We ran DFT (r2SCAN) on CsRbMgF$_{4}$ (I4mm) and found that its bandgap pressure coefficient α$_{P}$ is 162 meV/GPa, its theoretical bandgap volume deformation potential α$_{V}$ is -6.11 eV, its theoretical direct band gap deformation potential ∂E$_{g}$,dir/∂ln V is -6.57 eV and its bulk modulus is 37.8 GPa.